DFT results

We ran HSE06 on a (100) film of LaIrSn3 (about 10 Å thick (on the ordered crystal's own axes), with Cd for the outermost Sn) and found that its calculated E_gap is 0.00 eV.

We ran HSE12 on the S_O defect (2-fold site) in trigonal ordered Rb1.5Na0.5WO4 (space group P-3m1, no. 164) (1/24 substitution) and found that its calculated largest energy gap near the Fermi level is 5.736 eV and its calculated gap between the highest occupied and lowest unoccupied levels is 5.736 eV.

We ran HSE06 on Ni2AuZn (space group I-4m2) and found that its D(E) averaged from about 0.2 eV below to about 0.2 eV above EF is 0.444 states/eV per atom and its Fermi velocity averaged over the Fermi surface is 5.589 10⁵ m/s.

When the neutral V_P defect (site 2 of 2) in orthorhombic ordered Ga0.5Al0.5P0.75Sb0.25 (space group Amm2, no. 38) (32-atom cell, chemical potentials of the pure elements) is calculated with r²SCAN+D4 (remark: doubtful: it includes the strain energy of another functional's geometry), the E_form is 4.27 eV.

We ran HISS on tetragonal YSc6Se7S (space group P-4m2, no. 115) (middle impurity pair) and found that its D(E) averaged from about 0.4 eV below to about 0.4 eV above EF is 0.386 states/eV per atom.

We ran r2SCAN on tetragonal Hf4Pd2Ag5Au (space group I4mm, no. 107) and found that its D(E) averaged from about 0.4 eV below to about 0.4 eV above EF is 0.371 states/eV per atom and its E_mix (ref. Hf2PdAu3 and Hf2PdAg3, both P4mm) is -4.258 meV atom⁻¹.

We ran PET-OMat-S (machine-learned potential) on the (010) surface of orthorhombic Fe3Ni4 (space group Immm, no. 71) (thickness t = 8.8 Å) and found that its surface energy σ is 2.51 J m⁻².

When a (101) film of LaRu2Sb2 (≈8-Å-thick layer, indices in the ordered crystal's lattice basis) is calculated with optB86b-vdW, the vacuum work function is 4.63 eV.